crystal & symmetry & system & method & work function [eV] \\
\hline
Nb$_{2}$V$_{3}$Al & P6$_{3}$/mmc, hexagonal & (10$\bar{1}$0) facet, t$_{film}$ = 8.4 Å & r2SCAN+rVV10 & 4.07 \\
Rb$_{2}$TcCl$_{2}$Br$_{4}$ & I4/mmm, tetragonal & (101) facet, t$_{film}$ = 17.5 Å & DFT (r2SCAN) & 5.34 \\
Rh$_{3}$Pt$_{7}$ & C2/m, monoclinic & (100) facet, t$_{film}$ = 6.9 Å & hybrid DFT (HSE06) & 4.78 \\
Ti$_{2}$CF$_{2}$ & - & neutral carbon vacancy in a sheet, 45 atoms per supercell & DFT (LDA) & 5.24 \\
CaNbO$_{3}$ & R3c, rhombohedral & (11$\bar{2}$0) facet, t$_{film}$ = 11.1 Å & BEEF-vdW & 3.39 \\
ScRu$_{2}$CoGa$_{4}$ & R$\bar{3}$m, rhombohedral & (11$\bar{2}$0) facet, t$_{film}$ = 8.5 Å & hybrid DFT (HSE06) & 4.48 \\
Ag$_{6}$Al & - & slab cut parallel to the (101) plane, ~9 Å thick ({771} of the parent cubic lattice) & GAM & 4.05 \\
Sc$_{4}$InSnC$_{2}$ & P$\bar{6}$m2, hexagonal & (11$\bar{2}$0) facet, t$_{film}$ = 8.3 Å & DFT-PBEsol & 3.09 \\